matlockite-type BaFI (P4/nmm, tetragonal), uniaxial strain ε = -2.25% along [110]
functional: PBE+D3(BJ)
remark: doubtful: it relaxed to a cell whose proportions differ from the given one's by over 8%
average electron effective mass: 0.45 m_e

Zn2MgSe3 (P3m1, trigonal)
functional: PBEsol+D3
V/N: 23 A^3/atom